compound & space group & case & measured & functional & remark & result \\
\hline
ordered In$_{0.2}$Al$_{0.8}$N & Imm2, #44 & - & - & LDA & doubtful: it includes the strain energy of another functional's geometry & E$_{form}$ -1.42 eV atom⁻¹ \\
SrNi2F6 & P-31m & - & - & HSE06 & - & volume 14.0 Å³/atom \\
KLiMgS$_2$ & I-4m2, #119 & - & - & PBEsol & - & volume 21.8 Å³/atom \\
VCo$_2$Zn & Fm-3m, #225 & - & - & r2SCAN+SOC & - & total magnetic moment per atom 0.27 μ_B/atom \\
MoVN & P3m1 & - & - & PBEsol & - & electron-phonon resistivity at 300 K 19.0 μΩ-cm \\
KLaBaF$_6$ & P3, #143 & - & - & r2SCAN & doubtful & elastic tensor component C$_{13}$ 37.82 GPa; elastic tensor component C$_{33}$ 117.1 GPa; elastic tensor component C$_{44}$ 27.34 GPa; Hill-averaged Poisson ratio 0.305; polycrystalline longitudinal sound velocity 4.547 km s⁻¹; shear sound speed (polycrystalline) 2.409 km s⁻¹ \\
ordered Ga$_{0.8}$Al$_{0.2}$N & I-4, #82 & - & - & r2SCAN & - & volume 11.2 Å³/atom \\
TaCo$_3$ & Fmmm, #69 & - & TaCo3 (α, Cu3Au type, Pm-3m): density 12.25 g/cm³ (X-ray density, metastable phase, X-ray diffraction) & r2SCAN & - & calculated density 12.27 g/cm³; average nearest-neighbour interatomic distance 2.550 Å; mean nearest-neighbour (NN) distance of cobalt for a coordination number of 12 2.578 Å \\
tetragonal Ru₂TbB₂ & I4/mmm, #139 & - & - & HSE06 & - & computed band gap E$_g$ 0.00 eV \\
Ca$_4$GeAs & P4/mmm, #123 & constrained to the Ca$_4$SnAs lattice & - & r2SCAN & - & ρλ along the c-axis 26.89 10⁻¹⁶ Ω m² \\
Cd2Zn4SeS5 & P1 & - & - & PBEsol & - & min. optical phonon freq. at Γ (imag. as negative) 50.54 cm-1; one-third of the trace of the high-frequency dielectric tensor 6.439; isotropically averaged refractive index n(λ → ∞) 2.538 \\
SnGe3 & P-4m2 & +1% biaxial strain in the (001) plane, other dimensions held & - & PBEsol & - & DOS within ~0.2 eV of E$_F$ 0.068 states/eV per atom; E$_{strain}$ 1.931 meV atom⁻¹; average in-plane stress (σ$_{xx}$ + σ$_{yy}$)/2 (tensile > 0) 1.276 GPa \\
Rb4HClBr2 & P2/m & - & - & r2SCAN+rVV10 & doubtful & harmonic mean of the directional hole effective masses 4.608 m_e \\
NiAgIn & F-43m & - & - & PBEsol & - & DOS within ~0.2 eV of E$_F$ 0.528 states/eV per atom; Fermi velocity averaged over the Fermi surface 7.373 10⁵ m/s; direction-averaged ω$_p$ 6.893 eV; directionally averaged resistivity–mean free path product 8.368 10⁻¹⁶ Ω m² \\
ordered Cd$_{0.4}$Zn$_{0.6}$S$_{0.2}$Se$_{0.8}$ & R3m, #160 & - & - & MACE-MPA-0 (machine-learned potential) & - & E$_{form}$ -0.68 eV atom⁻¹ \\
orthorhombic Cu$_2$GeSe$_3$ & Imm2, #44 & (001) biaxial strain, ε = -0.5% & - & HSE06 & - & E$_{strain}$ 0.264 meV atom⁻¹; average in-plane stress (σ$_{xx}$ + σ$_{yy}$)/2 (tensile > 0) -0.394 GPa \\